Computed values

Crystal, Space group, Theory, Real permittivity ε′ at 633 nm, Imaginary part of the dielectric function at 633 nm
orthorhombic Zn3IrBa, No. 74, r²SCAN, 5.4, 9.8
hexagonal SnCuHf4C2, No. 187, r²SCAN, 1.6, 14
orthorhombic Mo3V2TiB4, No. 38, r²SCAN, 4.4, 28
orthorhombic Ni3Er2Si5, No. 72, r²SCAN, 3.8, 17
Y5AgGa4, P4/mmm, r²SCAN, -2.9, 26
Sr3Cu4Ga4, Immm, r²SCAN, -11, 10
tetragonal YLa4P5, No. 87, r²SCAN+rVV10, 8.3, 8.4
Mg8PdIn2, Immm, r²SCAN, -22, 33
rhombohedral In2Ag7Sr3, No. 166, r²SCAN, -15, 11
tetragonal Au4Pd2Sr, No. 139, r²SCAN, -5.1, 19
tetragonal Ru4TaSc3, No. 139, r²SCAN, 7.0, 22
orthorhombic Zn2Y2Si3, No. 63, r²SCAN, 0.01, 24
YbPd3B, Pm-3m, r²SCAN, 6.2, 18
MoSi, Cmcm, r²SCAN, 12, 19
tetragonal Be4B, No. 129, r²SCAN, 0.29, 7.6
monoclinic Ag2Ba3As4, No. 12, r²SCAN+rVV10, 7.0, 8.9